Calculated properties

## NbWMo2 [Pm], -1% biaxial strain in the (001) plane
PET-OMAD-S (machine-learned potential) results
mean atomic volume: 15.8 Å³ per atom